amorphous Si3N4, surface groups: 4.3 NH2/nm² + 4.3 NH/nm², reaction N-H* + Ru(tmm)(CO)3 → N-Ru(CO)3(tmm·H)* (Ru(tmm)(CO)3 = tricarbonyl(trimethylenemethane)ruthenium) at a full inhibitor layer of CF3COOH (bound by CF3COOH + NH2* → C2O2F3* + NH3; 3.4 per nm²), surface cell area 1.16 nm², p = 10 Pa
functional: transition-state theory on HSE06-D3(BJ)//r2SCAN+rVV10
remark: not checked against measurements; from a constrained structure, not a true saddle; its edge-sharing tetrahedra may be unusually reactive; one patch of a glass that a learned potential made; the slab has a lower form; the true top may be higher; with estimated vibrations
log10 of the rate constant of the reaction from the adsorbed state in s⁻¹ (250 °C): -9.1

amorphous SiO2 with 4.1 OH per nm², reaction O-H* + Hf(NEtMe)4 → O-Hf(NEtMe)3* + HNEtMe (Hf(NEtMe)4 = tetrakis(ethylmethylamido)hafnium) at a full inhibitor layer of butylphosphonic acid (bound by BuPO3H2 + OH* → PC4H10O3* + H2O; 3.4 per nm²), less one molecule per cell,, 1.45 nm² cell, gas at 10 Pa
functional: transition-state theory on ωB97M-V//r2SCAN+rVV10
remark: not checked against measurements; an unconfirmed saddle; one patch of a glass that a learned potential made; the slab has a lower form; with estimated vibrations
log10 of the rate constant of the reaction from the adsorbed state in s⁻¹ (250 °C): 5.9

clean Mo(110), reaction MoO2Cl2 → MoO2Cl* + Cl* at a full inhibitor layer of methanesulfonic acid (bound by MeSO3H → CH3SO3* + ½ H2; 5.9 per nm²), surface cell area 1.54 nm², p = 10 Pa
functional: transition-state theory on rev-vdW-DF2//r2SCAN+rVV10
remark: not checked against measurements; from a constrained structure, not a true saddle; the inhibitors move aside, over an unknown barrier; the top may be a constrained point on the way into the layer; with estimated vibrations
log10 of the rate constant of the reaction from the adsorbed state in s⁻¹ (400 °C): 3.9

OH-terminated amorphous HfO2 (6.7 OH nm⁻²), reaction O-H* + HfCp2Cl2 → O-Hf(C5H5)2Cl* + HCl (HfCp2Cl2 = dichlorobis(cyclopentadienyl)hafnium) at a full inhibitor layer of aniline (bound by aniline + OH* → C6H6N* + H2O; 4.2 per nm²), less one molecule per cell,, surface cell area 1.19 nm², p = 10 Pa
functional: transition-state theory on HSE06-D3(BJ)//r2SCAN+rVV10
remark: not checked against measurements; from a constrained structure, not a true saddle; one patch of a glass that a learned potential made; with estimated vibrations
log10 of the rate constant of the reaction from the adsorbed state in s⁻¹ (250 °C): -3.3